Computed values

When intermetallic TaW₄ (space group R3̄m) (+2% biaxial strain in the (11-20) plane, other dimensions held) is calculated with r2SCAN+SOC, the electronic density of states near the Fermi level (within about 0.2 eV) is 0.355 states/eV per atom, the energy difference ΔE with respect to the unstrained lattice is 25.78 meV/atom and the avg. in-plane stress (+ = tension) is 12.23 GPa.
When intermetallic CaY₂Cu₂Au (space group I4mm) is calculated with MACE-MPA-0 (machine-learned potential), the VRH shear modulus G is 28.85 GPa, the Young's modulus (Voigt–Reuss–Hill average) is 73.78 GPa, the second-order elastic constant C11 is 99.49 GPa, the second-order elastic constant C12 is 31.87 GPa, the second-order elastic constant C13 is 35.81 GPa and the second-order elastic constant C33 is 93.89 GPa.
When SiO₂ (silicon dioxide) (space group Ibam) is calculated with hybrid DFT (HSE06), the calculated bandgap energy is 7.62 eV. Experiment gives SiO2 (amorphous) a band gap of 8.9 eV (approximate).
When RuTeSe (space group Pmn2₁) is calculated with PET-OMat-S (machine-learned potential) (remark: without LO-TO splitting), the ω_max(Γ) is 248 cm⁻¹.
When Rb2AlH5 (space group P4/mmm) (on the lattice of Cs2AlH5) is calculated with GW (G0W0 from r2SCAN), the calculated bandgap energy is 4.47 eV.
When CaAg₂SiS₄ (space group I222) is calculated with DFT (PBEsol), the ΔHf is -0.84 eV/atom.
When the palladium silver boride Pd₂AgB (space group R3m) is calculated with DFT (LDA), the calculated bandgap energy is 0.00 eV.
When the thorium osmium hydride ThOsH₆ (space group R3̄m) (at 2 GPa) is calculated with DFT (PBEsol) (remark: without LO-TO splitting), the ω_max(Γ) is 2062 cm⁻¹.
When MgSrNF (space group R3m) is calculated with DFT (r2SCAN), the ΔHf is -1.88 eV/atom.
When Y2GaAl (space group P4/mmm) is calculated with DFT (r2SCAN), the ΔHf is -0.56 eV/atom.
We ran DFT (PBEsol) on ordered GaAs₀.₄Sb₀.₆ (space group Imm2) and found that its mean atomic volume is 26.1 Å^3/atom.
When LuZrTi2P2 (space group I4mm) is calculated with PBEsol+DMFT, the maximum dynamically screened moment of a d shell in the paramagnetic state is 0.237 Bohr magnetons, the largest instantaneous d-electron local moment is 1.645 Bohr magnetons and the quasiparticle mass renormalisation is 1.194.
When PbGe2Te3 (space group Cm) (+2% biaxial strain in the (001) plane) is calculated with DFT (r2SCAN), the energy difference ΔE with respect to the unstrained lattice is 3.467 meV/atom and the avg. in-plane stress (+ = tension) is 0.865 GPa.
We ran SevenNet-0 (machine-learned potential) on the calcium aluminum gallium oxide CaAlGa₃O₇ (space group P1) and found that its transverse elastic wave velocity in the polycrystal is 3.053 km/s and its Debye temperature ΘD from the average sound velocity is 426.4 K.
When RuCo2Al3 (space group P4/mmm) is calculated with PET-OMAD-S (machine-learned potential), the K0 is 187 GPa.
We ran hybrid DFT (HSE06) on Pd4GeSi (space group P4/mmm) and found that its lowest q = 0 optical phonon frequency ν_opt (minus sign if imaginary) is 93.49 cm⁻¹.
We ran DFT (PBEsol) on intermetallic CaScCu₂Pb₂ (space group P3̄m1) and found that its mean atomic volume is 21.5 Å^3/atom.
When Ta3Pd2 (space group I4/mmm) (+1% biaxial strain in the (001) plane) is calculated with hybrid DFT (HSE06) (remark: doubtful), the energy difference ΔE with respect to the unstrained lattice is 3.158 meV/atom.
When GdGaO₃ (gadolinium orthogallate) (space group R3̄c) (on the lattice of GdAlO3) is calculated with hybrid DFT (HSE06), the magnetic moment per atom is 1.40 Bohr magnetons per atom.
We ran DFT (r2SCAN) on GaAl2N3 (space group I4/mmm) (at 20 GPa) and found that its cell parameter a is 2.838 Å, its c-axis lattice parameter is 12.05 Å, its density is 5.668 g/cm3, its average nearest-neighbor distance is 1.978 Å, its min. N–1NN distance is 1.963 Å and its longest N bond length in the first coordination shell is 2.042 Å.
We ran TASK on AgInAt₄ (space group I4̄) (-1.6% biaxial strain in the (001) plane) and found that its calculated smallest valence-to-conduction band gap at the same k-point is 2.281 eV.
When PtPbSbO6 (space group P312) is calculated with DFT (r2SCAN), the density is 8.519 g/cm3, the average nearest-neighbor distance is 2.044 Å, the cell parameter a is 5.284 Å, the c-axis lattice parameter is 4.997 Å and the mean bond length between the Sb site and its 6 nearest neighbours is 2.003 Å.
We ran hybrid DFT (HSE06) on intermetallic MgScCuSn (space group F4̄3m) (on the lattice of MgScPdSn) (remark: without LO-TO splitting) and found that its ω_max(Γ) is 222 cm⁻¹.
We ran PET-OMAD-S+D3(BJ) (machine-learned potential) on corundum-type indium sesquioxide (-1.5% biaxial strain in the (11-20) plane) and found that its energy difference ΔE with respect to the unstrained lattice is 4.273 meV/atom and its avg. in-plane stress (+ = tension) is -3.735 GPa.
When Hf2VCN2 (space group Cm) is calculated with DFT (PBEsol), the electronic density of states near the Fermi level (within about 0.2 eV) is 0.693 states/eV per atom, the VRH shear modulus G is 120.7 GPa, the Young's modulus (Voigt–Reuss–Hill average) is 311.5 GPa, the Drude plasma energy ħω_p averaged over directions is 2.598 eV, the direction-averaged ρλ is 14.62 10⁻¹⁶ Ω m² and the Poisson's ratio νH in the Hill approximation is 0.290.
We ran DFT (PBEsol) on LaPt2Al2 (space group I4/mmm) and found that its second-order elastic constant C33 is 164.8 GPa, its second-order elastic constant C44 is 37.25 GPa, its Drude plasma energy ħω_p averaged over directions is 5.730 eV, its ħω_p,ab is 6.366 eV, its direction-averaged ρλ is 9.400 10⁻¹⁶ Ω m² and its ρλ perpendicular to the c-axis is 7.591 10⁻¹⁶ Ω m².
We ran rev-vdW-DF2 on ordered Al₀.₃₇₅In₀.₆₂₅ (space group Amm2) and found that its electronic density of states near the Fermi level (within about 0.4 eV) is 0.462 states/eV per atom.
When the magnesium rhodium palladium boride MgRh₂PdB (space group P4/mmm) is calculated with DFT (r2SCAN), the electronic density of states near the Fermi level (within about 0.2 eV) is 0.838 states/eV per atom, the Drude plasma energy ħω_p averaged over directions is 3.908 eV, the ħω_p,ab is 3.991 eV, the bare c-axis plasma frequency ωp,c is 3.737 eV, the direction-averaged ρλ is 10.50 10⁻¹⁶ Ω m² and the ρλ perpendicular to the c-axis is 9.696 10⁻¹⁶ Ω m².
When intermetallic La₃Tl₂Zn (space group P3̄m1) is calculated with DFT (PBEsol), the mean atomic volume is 28.7 Å^3/atom.
When WTiC2 (space group P-6) is calculated with optB86b-vdW, the electronic density of states near the Fermi level (within about 0.4 eV) is 0.630 states/eV per atom.
When ordered In₀.₇₅Al₀.₂₅As₀.₅Sb₀.₅ (space group Pmm2) (+3% uniaxial strain along [010]) is calculated with GAM, the lowest q = 0 optical phonon frequency ν_opt (minus sign if imaginary) is 41.68 cm⁻¹.
When AuAlTe2 (space group I-42d) is calculated with hybrid DFT (HSE06), the calculated smallest valence-to-conduction band gap at the same k-point is 1.144 eV.